Simulation summary

When WInO4 (space group P21/c, No. 14) (-3.6% uniaxial strain along [100]) is calculated with PBEsol, the lowest Γ-point phonon frequency excluding acoustic modes (imaginary reported as negative) is 82.57 cm^-1.
When Y5Ge (space group C2/m, No. 12) is calculated with PBEsol, the lowest Γ-point phonon frequency excluding acoustic modes (imaginary reported as negative) is 36.23 cm^-1.
When VTiCN (space group R3m, No. 160) (at 7.5 GPa) is calculated with PET-OMat-S (machine-learned potential), the lowest Γ-point phonon frequency excluding acoustic modes (imaginary reported as negative) is 171.8 cm^-1.
We ran HSE06+D3 on GaPSe4 (space group P-42c, No. 112) (at 1.5 GPa) and found that its lowest Γ-point phonon frequency excluding acoustic modes (imaginary reported as negative) is 46.77 cm^-1.
When CaCo2O6 (space group P-31m, No. 162) (+2.25% uniaxial strain along [11-20], other dimensions held) is calculated with PBEsol, the lowest Γ-point phonon frequency excluding acoustic modes (imaginary reported as negative) is 170.5 cm^-1.
When Pb2Zn2S3Se (space group R-3m) is calculated with PET-OMAD-S (machine-learned potential), the lowest Γ-point phonon frequency excluding acoustic modes (imaginary reported as negative) is -102.5 cm^-1.
We ran PET-OMAD-S (machine-learned potential) on beta-molybdenum disilicide (space group P6222, No. 180) and found that its lowest Γ-point phonon frequency excluding acoustic modes (imaginary reported as negative) is 184.4 cm^-1.
We ran r2SCAN on ScPtPdIn (space group F-43m, No. 216) (-2.4% biaxial strain in the (111) plane) and found that its lowest Γ-point phonon frequency excluding acoustic modes (imaginary reported as negative) is 75.47 cm^-1.
We ran HSE06 on BaLaI5 (space group C2/c, No. 15) and found that its lowest Γ-point phonon frequency excluding acoustic modes (imaginary reported as negative) is -25.37 cm^-1.
When stannous oxide (SnO) (space group Pmn21, No. 31) (+0.75% shear strain between [100] and [010]) is calculated with rVV10, the lowest Γ-point phonon frequency excluding acoustic modes (imaginary reported as negative) is 93.68 cm^-1.
We ran r²SCAN+D3(BJ) on Pt3TeS2Se3 (space group Cm, No. 8) (-1% uniaxial strain along [010]) and found that its lowest Γ-point phonon frequency excluding acoustic modes (imaginary reported as negative) is 67.45 cm^-1.
When FeP (space group I41md) is calculated with PBEsol, the lowest Γ-point phonon frequency excluding acoustic modes (imaginary reported as negative) is 148.7 cm^-1.
When Al4BiAsSb2 (space group R3m) is calculated with PET-OMAD-S (machine-learned potential), the lowest Γ-point phonon frequency excluding acoustic modes (imaginary reported as negative) is 34.69 cm^-1.
When MgCdZn3S5 (space group R3m, No. 160) is calculated with r2SCAN, the lowest Γ-point phonon frequency excluding acoustic modes (imaginary reported as negative) is 34.80 cm^-1, the κ_lat ⊥ c at 300 K is 11.68 W m-1 K-1 and the directionally averaged lattice thermal conductivity at 300 K without isotope scattering is 9.919 W m-1 K-1.
When InGa4As5 (space group R3m, No. 160) is calculated with r2SCAN, the lowest Γ-point phonon frequency excluding acoustic modes (imaginary reported as negative) is 39.43 cm^-1.
When orthorhombic tungstic oxide (space group Pbcn, No. 60) (+0.5% uniaxial strain along [100]) is calculated with HSE06, the lowest Γ-point phonon frequency excluding acoustic modes (imaginary reported as negative) is 37.87 cm^-1.
We ran PBEsol on Zn4STe3 (space group Cm, No. 8) and found that its lowest Γ-point phonon frequency excluding acoustic modes (imaginary reported as negative) is 43.11 cm^-1.
When TaPd (space group P4/nmm, No. 129) (-0.8% uniaxial strain along [100]) is calculated with HSE06, the lowest Γ-point phonon frequency excluding acoustic modes (imaginary reported as negative) is 137.7 cm^-1.
When Na3Hg2In3Te8 (space group P-4) is calculated with r2SCAN, the lowest Γ-point phonon frequency excluding acoustic modes (imaginary reported as negative) is 11.07 cm^-1.
We ran optB88-vdW on lanthanum oxybromide (LaOBr) (space group P4/nmm, No. 129) (at 0.5 GPa) and found that its lowest Γ-point phonon frequency excluding acoustic modes (imaginary reported as negative) is 97.89 cm^-1.
We ran HISS on Sr2PdAg (space group P4/mmm) and found that its lowest Γ-point phonon frequency excluding acoustic modes (imaginary reported as negative) is 56.84 cm^-1.
We ran PBEsol on Rh4AgLi (space group Pmmm, No. 47) (+2.4% shear strain between [010] and [001]) and found that its lowest Γ-point phonon frequency excluding acoustic modes (imaginary reported as negative) is 76.96 cm^-1.
We ran r2SCAN on Ca3Ga2As4 (space group C2/c, No. 15) and found that its lowest Γ-point phonon frequency excluding acoustic modes (imaginary reported as negative) is 65.14 cm^-1.
We ran rVV10 on HfTi4S4Se6 (space group P3m1, No. 156) (-2.4% uniaxial strain along [1-100]) and found that its lowest Γ-point phonon frequency excluding acoustic modes (imaginary reported as negative) is 14.66 cm^-1.